{"compound": "baddeleyite-type HfO2", "system": "Mo_Hf defect, charge -3, spin 1/2, about C1 symmetry, nucleus: Hf with 7 O at 1.99 to 2.29 Å, 3.89 Å from the atom with the most spin", "method": "HSE06", "remark": "hardly checked against measurements for such a metal; this charge is never the stable one; the isotropic part lacks core polarization", "principal component of A(¹⁷⁷Hf) with the smallest absolute value [MHz]": 6.08, "intermediate-magnitude principal value of the ¹⁷⁷Hf hyperfine tensor [MHz]": 6.11, "hafnium-177 hyperfine interaction tensor eigenvalue farthest from zero [MHz]": 6.92}
{"compound": "zircon-type HfSiO4", "system": "V_Si defect, charge -3, spin 1/2, about Cs symmetry, nucleus: Hf with 8 O at 1.91 to 2.35 Å, 4.5 Å from the atom with the most spin", "method": "HSE06", "remark": "this charge is never the stable one; the isotropic part lacks core polarization", "principal component of A(¹⁷⁷Hf) with the smallest absolute value [MHz]": 3.83, "intermediate-magnitude principal value of the ¹⁷⁷Hf hyperfine tensor [MHz]": 3.91, "hafnium-177 hyperfine interaction tensor eigenvalue farthest from zero [MHz]": 5.38}